First-principles data

When Mg14BiSb (space group No. 187) is calculated with r2SCAN, the electron occupation of the 6s subshell per bismuth atom is 1.9, the E_F-referenced center of mass of the occupied Bi 6s partial DOS is -11.51 eV, the electron occupation of the 6p subshell per bismuth atom is 4.6, the E_F-referenced center of mass of the occupied Bi 6p partial DOS is -3.41 eV, the electron occupation of the 5s subshell per antimony atom is 1.9 and the E_F-referenced center of mass of the occupied Sb 5s partial DOS is -9.78 eV. When C13H10FNO4S (space group Pc) is calculated with r2SCAN+rVV10, the electron occupation of the 2p subshell per carbon atom is 2.9, the DOS-weighted average of E − E_VBM over occupied C 2p states is -4.25 eV, the electron occupation of the 1s subshell per hydrogen atom is 0.7, the DOS-weighted average of E − E_VBM over occupied H 1s states is -5.23 eV, the electron occupation of the 2p subshell per oxygen atom is 4.6 and the DOS-weighted average of E − E_VBM over occupied O 2p states is -2.73 eV. When SrAg6Al2 (space group No. 123) is calculated with r2SCAN, the electron occupation of the 4d subshell per silver atom is 9.8, the E_F-referenced center of mass of the occupied Ag 4d partial DOS is -4.95 eV, the electron occupation of the 3p subshell per aluminum atom is 2.8 and the E_F-referenced center of mass of the occupied Al 3p partial DOS is -2.38 eV. We ran r2SCAN+rVV10 on CH6F6N3P (space group R-3m) and found that its electron occupation of the 2p subshell per carbon atom is 1.8, its DOS-weighted average of E − E_VBM over occupied C 2p states is -5.99 eV, its electron occupation of the 1s subshell per hydrogen atom is 0.5, its DOS-weighted average of E − E_VBM over occupied H 1s states is -7.31 eV, its electron occupation of the 3p subshell per phosphorus atom is 0.8 and its DOS-weighted average of E − E_VBM over occupied P 3p states is -7.67 eV. We ran r2SCAN on ErCo12B6 (space group No. 166) and found that its electron occupation of the 5d subshell per erbium atom is 2.0, its E_F-referenced center of mass of the occupied Er 5d partial DOS is -3.06 eV, its electron occupation of the 3d subshell per cobalt atom is 7.8, its E_F-referenced center of mass of the occupied Co 3d partial DOS is -2.34 eV, its electron occupation of the 2p subshell per boron atom is 2.7 and its E_F-referenced center of mass of the occupied B 2p partial DOS is -4.46 eV. When PuNi3-type GdCo3 is calculated with r2SCAN, the electron occupation of the 5d subshell per gadolinium atom is 2.5, the E_F-referenced center of mass of the occupied Gd 5d partial DOS is -2.60 eV, the electron occupation of the 4f subshell per gadolinium atom is 7.0, the E_F-referenced center of mass of the occupied Gd 4f partial DOS is -4.96 eV, the electron occupation of the 3d subshell per cobalt atom is 7.8 and the E_F-referenced center of mass of the occupied Co 3d partial DOS is -2.54 eV. When Ti12AlSn3 (space group Pmmm) is calculated with r2SCAN, the electron occupation of the 5p subshell per tin atom is 3.4 and the E_F-referenced center of mass of the occupied Sn 5p partial DOS is -3.07 eV. We ran r2SCAN on CaCuZnAl (space group R3m) and found that its electron occupation of the 3d subshell per copper atom is 9.8, its E_F-referenced center of mass of the occupied Cu 3d partial DOS is -3.60 eV, its electron occupation of the 3d subshell per zinc atom is 10, its E_F-referenced center of mass of the occupied Zn 3d partial DOS is -7.74 eV, its electron occupation of the 3p subshell per aluminum atom is 3.4 and its E_F-referenced center of mass of the occupied Al 3p partial DOS is -2.68 eV. We ran r2SCAN on VWMo2 (space group Fm-3m) and found that its electron occupation of the 3d subshell per vanadium atom is 3.8, its E_F-referenced center of mass of the occupied V 3d partial DOS is -1.81 eV, its electron occupation of the 5d subshell per tungsten atom is 4.9, its E_F-referenced center of mass of the occupied W 5d partial DOS is -2.81 eV, its electron occupation of the 4d subshell per molybdenum atom is 5.3 and its E_F-referenced center of mass of the occupied Mo 4d partial DOS is -2.57 eV. When VMnAs2 (space group P-3m1) is calculated with r2SCAN, the electron occupation of the 3d subshell per vanadium atom is 3.9, the E_F-referenced center of mass of the occupied V 3d partial DOS is -2.01 eV, the electron occupation of the 3d subshell per manganese atom is 5.6, the E_F-referenced center of mass of the occupied Mn 3d partial DOS is -3.44 eV, the electron occupation of the 4s subshell per arsenic atom is 1.7 and the E_F-referenced center of mass of the occupied As 4s partial DOS is -11.62 eV. We ran r2SCAN+rVV10 on C12H14Cl2N2OS (space group No. 2) and found that its electron occupation of the 2p subshell per nitrogen atom is 3.6, its DOS-weighted average of E − E_VBM over occupied N 2p states is -6.39 eV, its electron occupation of the 3p subshell per sulfur atom is 4.4, its DOS-weighted average of E − E_VBM over occupied S 3p states is -1.32 eV, its electron occupation of the 3p subshell per chlorine atom is 5.1 and its DOS-weighted average of E − E_VBM over occupied Cl 3p states is -3.39 eV. We ran r2SCAN on LaCuAu (space group No. 187) and found that its electron occupation of the 5d subshell per lanthanum atom is 2.2, its E_F-referenced center of mass of the occupied La 5d partial DOS is -2.52 eV, its electron occupation of the 4f subshell per lanthanum atom is 0.2, its E_F-referenced center of mass of the occupied La 4f partial DOS is -2.19 eV, its electron occupation of the 3d subshell per copper atom is 9.7 and its E_F-referenced center of mass of the occupied Cu 3d partial DOS is -2.84 eV.